Simulation summary

m-HfO2, Co replacing Hf (Co(Hf)), net spin moment: 5 μB for charge 0, 4 μB for charge -1 | HISS (remark: the same atoms are lower as another defect) | configuration coordinate displacement ΔQ for the 0/-1 transition: 3.57 amu^½ Å | ΔR_max between charge states 0 and -1: 0.26 angstrom
reaction Pt(acac)* + H* → Pt* + Hacac* on PtSi(011), Hacac: acetylacetone (enol), acac: acetylacetonate | non-spin-polarized r²SCAN+rVV10//rev-vdW-DF2 in VASP (remark: the same calculation in rev-vdW-DF2 missed its lab check; these minima needn't be the lowest) | forward activation energy from the local minimum immediately preceding the transition state: 1.493 eV | reverse Ea from the product-side minimum next to the TS: 0.276 eV
decomposition of surface-bound BHF2 to surface-bound BHF and fluorine adatom on W(110) | rev-vdW-DF2 | dTS(F-B), breaking bond: 1.97 angstrom | magnitude of the imaginary vibrational wavenumber at the saddle point, slab kept rigid: 280 cm^-1 | Q_ads^TS (Bader, net): -0.97 e | ZPE(TS) − ZPE(reactant state): -0.04 eV
sapphire (Al2O3), H–C complex (H(i)–C(O)), charge 0, spin 1/2, about C1 symmetry, nucleus: C with 1 H at 1.09 Å and 4 Al at 1.96 to 2.08 Å, part of the defect and with the most spin | PBEsol on HSE06 geometries | isotropic ¹³C hyperfine coupling constant: 44.1 MHz | b(¹³C) (where A∥ = a + 2b): 62.6 MHz | net unpaired spin inside the atomic Voronoi polyhedron: 0.611 electrons
the aqueous cleavage of the Si-O bond of Si(OSiH3)2(CH3)-OSiH3 (a cluster model of a low-k organosilicate) by acid hydrolysis with H3O⁺, 3 further explicit waters, etchant at 1 mol/L, associative path | PBE0-D3(BJ)/SMD//B3LYP-D4 (remark: this method missed its lab check; probably too high, as the hydronium must stay beside the bond) | free energy of activation ΔG_act (25 °C, max. rise from reactants or any prior minimum): 96.9 kJ mol⁻¹ | lg(k/s⁻¹) per bond from Eyring theory at 25 °C and c(etchant) = 1 mol/L: -4.2
CdF2(111), reaction Cd* + 2 F* + 2 CH4(g) → Cd vacancy + Cd(CH3)2(g) + 2 HF(g) at a top Cd atom (originally bonded to 7 F), 1.50 nm² cell | r²SCAN+rVV10 (remark: this method missed its lab check on which materials etch) | total reaction energy per atom removed: 6.28 eV
rutile GeO2 (P4_2/mnm, tetragonal), Co replacing Ge (Co(Ge)), minimum-energy configuration at every charge state | HSE06 (remark: the supercell may bias an open shell's anisotropy; not checked against measurements) | shift of the defect formation energy on -1.5% hydrostatic volume change, q = -2, Fermi level pinned at the valence band maximum: 180 meV | shift of the defect formation energy on +1.5% hydrostatic volume change, q = -2, Fermi level pinned at the valence band maximum: -177 meV | E_form(ε_biax = -2%) − E_form(ε_biax = 0), (001) plane, q = -2, EF = EV: 307 meV | E_form(ε_biax = +2%) − E_form(ε_biax = 0), (001) plane, q = -2, EF = EV: -247 meV | ΔEf (q = -2, EF = E_VBM) at -1% strain under uniaxial stress along [100]: 50 meV | ΔEf (q = -2, EF = E_VBM) at +1% strain under uniaxial stress along [100]: -28 meV
w-AlN(0001) capacitor with SrO-terminated SrIrO3(001) electrodes under short-circuit boundary conditions, 8 cation monolayers, cubic SrIrO3 perovskite epitaxially strained to the film, atomically sharp interfaces, single domain | spin-polarized r²SCAN+rVV10 on geometries relaxed without spin (remark: the same calculation in HSE06 missed its lab check; an electrode reconstructed; carriers spilled into the film in r2SCAN+rVV10, so barriers and fields reflect a pinned band edge, not the interface) | electron injection barrier at the electrode from which the polarization points away: 4.97 eV | conduction-band offset from the electrode Fermi level (P toward the interface): 1.94 eV | p-type SBH (polarization away from the interface): -0.14 eV | hole barrier Φh at the interface with positive bound polarization charge: 2.89 eV
gaseous MgClBr⁺, doublet, cation of: bromochloromagnesium | ωB97X-D3(BJ) | net atomic charge of magnesium in the Hirshfeld scheme: 0.99 e | net atomic charge of chlorine in the Hirshfeld scheme: -0.09 e | net atomic charge of bromine in the Hirshfeld scheme: 0.10 e | net Hirshfeld spin population at the Mg site: 0.00 | net Hirshfeld spin population at the Cl site: 0.37 | net Hirshfeld spin population at the Br site: 0.62
N_O in a-InGaZnO4 (cooling rate 270 K/ps), at the oxygen site bound to gallium at 1.83 and 1.99 Å and to indium at 2.21 and 2.45 Å prior to defect formation | HSE06 (relaxed in HSE06) (remark: a learned potential made the glass; not checked against measurements, and a related check on crystals missed; one site in one model; may include the glass's own relaxation) | donor level (+/0) below Ec: 1.02 eV | acceptor level (0/−) below Ec: 1.18 eV | transition level (+/−) above Ev: 1.28 eV | donor level (+/0) above Ev: 1.36 eV | acceptor level (0/−) above Ev: 1.20 eV
cyclo[C(CCH)CCHCHCH](ads) + O(ads) → cyclo[C(CCH)CCCHCH](ads) + OH(ads) on Ir(211) | rev-vdW-DF2 (remark: the barrier may be too low, as DFT didn't follow the whole path) | dTS(C-H), breaking bond: 1.55 angstrom | H···O distance in the TS geometry (bond making): 1.13 angstrom | magnitude of the imaginary vibrational wavenumber at the saddle point, slab kept rigid: 699 cm^-1 | Q_ads^TS (Bader, net): -1.40 e | ZPE(TS) − ZPE(reactant state): -0.15 eV
Zr (P6_3/mmc, hexagonal), O(i) diffusion, along the fastest axis, almost isotropic, O2 pressure of 1 bar, dilute-solution approximation, compound formation neglected | r²SCAN + harmonic transition-state theory (remark: this method missed its lab check on diffusivities; beyond the dilute limit, so only a formal value) | log10 permeability in atoms/(m·s) at 100 °C: 71.8 | log10 permeability in atoms/(m·s) at 400 °C: 47.8 | log10 permeability in atoms/(m·s) at 800 °C: 36.7